{"compound": "HfN₄NbZr₂", "space_group": "No. 160", "system": "(112̄0)-oriented surface, slab thickness = 4.8 Å", "method": "r²SCAN+SOC", "work function [eV]": 3.33}
{"compound": "Sc5Bi4Te", "space_group": "I4/m", "system": "neutral Bi vacancy, 30-atom cell", "method": "optB88-vdW", "density of electronic states g(E) within roughly 0.4 eV on either side of the Fermi level [states/eV per atom]": 0.498}
{"compound": "CuSe₃SrY", "space_group": "No. 11", "system": "(001)-oriented surface, slab thickness = 8.7 Å", "method": "HSE06", "ionisation energy [eV]": 5.32}
{"compound": "MgS₂Se₄Zn₅", "space_group": "No. 8", "system": "point defect V_{Zn}× (site 3 of 5), 24-atom simulation cell", "method": "r2SCAN", "remark": "doubtful: the moment doesn't fit the electron count, so bands are partly filled on this k-mesh", "net magnetic moment of the simulation cell (spin only) [Bohr magnetons]": 1.462, "highest spin magnetic moment among all atomic sites [Bohr magnetons]": 0.234}
{"compound": "Ba2STe", "space_group": "Pmmn", "method": "HSE06", "remark": "doubtful: the k-points may have missed a band edge, or a crossing of bands", "calculated energy band gap [eV]": 2.24}
{"compound": "Ir4Rh5", "space_group": "I4/mmm", "system": "neutral Rh-on-Ir antisite, 27-atom cell, Rh-rich", "method": "MACE-MPA-0 (machine-learned potential)", "E_f [eV]": -0.02}
{"compound": "PtRh₄Ru₅", "space_group": "No. 6", "method": "HSE03", "density of electronic states g(E) within roughly 0.4 eV on either side of the Fermi level [states/eV per atom]": 0.974}
{"compound": "Ti2MoAl", "space_group": "P4/mmm", "system": "(110) surface, 9.1 Å film", "method": "HSEsol+SOC", "work function [eV]": 4.77}
{"compound": "InLa₆Zn", "space_group": "No. 139", "method": "SevenNet-l3i5 (machine-learned potential)", "remark": "doubtful: it relaxed to a cell whose proportions differ from the given one's by over 8%", "average volume per atom [Å³ per atom]": 33.6}
{"compound": "Al₆CuNi₂Pt₃", "space_group": "No. 10", "method": "SOGGA", "density of electronic states g(E) within roughly 0.4 eV on either side of the Fermi level [states/eV per atom]": 0.349}
{"compound": "C₂Cu₃GaLa₂Os₄", "space_group": "No. 107", "method": "PET-MAD-S 1.6 (machine-learned potential)", "formation energy from the elements [eV atom⁻¹]": -0.10}
{"compound": "MgCdZn4S6", "space_group": "Cm", "method": "PBEsol", "formation energy from the elements [eV atom⁻¹]": -0.88}
{"compound": "ordered In₀.₅Al₀.₅Se₀.₅S₀.₅", "space_group": "No. 8", "method": "WC", "remark": "doubtful: it includes the strain energy of another functional's geometry", "formation energy from the elements [eV atom⁻¹]": -0.70}
{"compound": "CuFe₂Hf₃", "space_group": "No. 123", "system": "(110)-oriented surface, slab thickness = 6.6 Å", "method": "HSE06", "work function [eV]": 4.10}
{"compound": "CaMg₂Pt", "space_group": "No. 62", "method": "HSE06", "density of electronic states g(E) within roughly 0.4 eV on either side of the Fermi level [states/eV per atom]": 0.411}
{"compound": "AgAuHf", "space_group": "No. 129", "system": "(100)-oriented surface, slab thickness = 10.3 Å", "method": "PBEsol", "remark": "doubtful", "density of electronic states g(E) within roughly 0.2 eV on either side of the Fermi level [states/eV per atom]": 0.518}
{"compound": "PdPt₃W₂", "space_group": "No. 25", "method": "PBEsol", "B_0 [GPa]": 310}
{"compound": "F₇Lu₂Tl", "space_group": "No. 65", "system": "(100)-oriented surface, slab thickness = 6.9 Å", "method": "PBEsol", "electron affinity [eV]": 2.43}
{"compound": "Ba₂NbO₆Tl", "space_group": "No. 12", "method": "LMBJ", "calculated width of the largest electronic gap close to E_F [eV]": 3.097, "calculated electronic gap between occupied and empty levels [eV]": 3.097}
{"compound": "BaCF", "space_group": "C2/m", "system": "(010) surface, 8.7 Å film", "method": "HSE06", "nearest-neighbor distance averaged over all atoms [angstrom]": 2.112, "vertical distance between the film's topmost and bottommost nuclei [angstrom]": 6.448, "minimum interatomic distance [angstrom]": 1.249}
{"compound": "Mg2NiGa3", "space_group": "Cmcm", "system": "(010) surface, 12.7 Å film", "method": "HSE06", "work function [eV]": 3.94}
{"compound": "RbS₂Sb", "space_group": "No. 2", "system": "point defect Bi_{S} (site 1 of 4), 1 out of 16", "method": "EV93", "net magnetic moment of the simulation cell (spin only) [Bohr magnetons]": 1.019, "highest spin magnetic moment among all atomic sites [Bohr magnetons]": 0.422}
{"compound": "ordered Sc₀.₃₇₅In₀.₃₇₅Ga₀.₂₅N", "space_group": "No. 10", "system": "point defect Mg_{Ga} (site 2 of 2), 1 out of 4", "method": "PET-OMat-S (machine-learned potential)", "energy of substitution [eV]": -1.44}
{"compound": "L10 AuCu", "method": "HSE06", "density of electronic states g(E) within roughly 0.4 eV on either side of the Fermi level [states/eV per atom]": 0.239}